First-principles data

tetragonal LiMg4RhF12 (I4_1md), (1 0 0) facet | DFT-r2SCAN | E_ads of CO (this calculation's functional) -2.71 eV | bond length of adsorbed CO 1.128 angstrom